Simulation summary

* Al3 Nb4 [Cmmm]: hybrid DFT (HSE06) density of states N(E) averaged over approximately EF ± 0.4 eV 0.617 states/eV per atom
* SiSb2Te4 [R-3m], sheet, 2 layers: r2SCAN+rVV10 hole effective mass mh* harmonically averaged over directions 0.151 m₀
* Nb3VS6 [P6322], Cr substituting for V, 1 in 4: HSE12 cell spin magnetic moment 9.008 μB, maximum site-projected spin moment 2.909 μB
* Al6 Ga3 Zn2 [R-3m], neutral vacancy on the Ga sublattice (V_Ga) (site 1 of 2), 44-atom cell: r2SCAN+D3(BJ) density of states N(E) averaged over approximately EF ± 0.4 eV 0.330 states/eV per atom